Computed values

[r2SCAN] P-decorated Σ3(112)/[11̄0] STGB in fcc-Ir, interstitial impurity, 5.52 impurity atoms per nm² (remark: the solute changed the boundary's structure): d_min(P-Ir) = 2.23 Å, minimum P-P distance = 2.72 Å, phosphorus solute charge by Bader partitioning = 0.34 e, additional expansion perpendicular to the boundary plane vs. the clean boundary = 0.56 Å